DFT-PBE run on FeCo7 (Cmm2), -2% uniaxial strain along [010] finished: magnetization M = 1.69 μB per atom
DFT-PBEsol run on Co₃RuSi₄ (R3), biaxially strained by -2% in the (0001) plane finished: magnetization M = 0.10 μB per atom
revPBE run on NiCoFe₂ (Fm3̄m), under 6 GPa pressure finished: magnetization M = 1.96 μB per atom
DFT-PBEsol run on PdNi2 (P-3m1), -1% uniaxial strain along [0001] (remark: doubtful: the run may have ended in a false, metastable or unconverged electronic or spin state) finished: magnetization M = 0.00 μB per atom
RPBE run on VTaSe₅ (I4mm), same cell size and shape as TaNbSe₅ finished: magnetization M = 0.12 μB per atom
PBE+U run on Ni₂AuAgO₄ (P6₃/mmc) finished: magnetization M = 0.28 μB per atom
PBE+U run on YSe₂VO₈ (Aem2) finished: magnetization M = 0.00 μB per atom
DFT-PBE run on hexagonal manganese telluride, alternating spin-up and spin-down (0001) planes finished: magnetization M = 0.00 μB per atom
DFT-PBE run on Ru₂ZrBa₃O₉ (P3̄m1) finished: magnetization M = 0.27 μB per atom
vdW-DF run on Ni₃ZnO₄ (R3̄m) finished: magnetization M = 0.00 μB per atom
DFT-PBE run on Sn₂CoFe (P6/mmm), biaxially strained by +3.6% in the (0001) plane finished: magnetization M = 0.48 μB per atom
DFT-PBE run on FeCo3 (Cmmm) finished: magnetization M = 1.83 μB per atom
DFT-r2SCAN run on Cr₂Ba₃Si₄O₁₄ (C2) finished: magnetization M = 0.26 μB per atom
DFT-PBEsol run on InPr₃N (Pm3̄m), biaxially strained by +1.6% in the (001) plane finished: magnetization M = 1.38 μB per atom
PBE+U run on NiNa₂RbO₃ (Pmmn) finished: magnetization M = 0.00 μB per atom
DFT-PBEsol run on manganese selenide (R3̄m), biaxially strained by +2% in the (112̄0) plane finished: magnetization M = 0.00 μB per atom